Within HSE06, the neutral point defect Cu_Ni in HfNiCuIn intermetallic (No. 164) (32 atoms per supercell) is found to have a density of states N(E) averaged over approximately EF ± 0.4 eV of 0.382 states/eV per atom.

The point defect In_Al (next to 2 Ni and 6 Ru) in Ru6NiAl7 intermetallic (No. 148) (1 in every 14 substituted) was studied in LAK, where its density of states N(E) averaged over approximately EF ± 0.4 eV equals 0.634 states/eV per atom.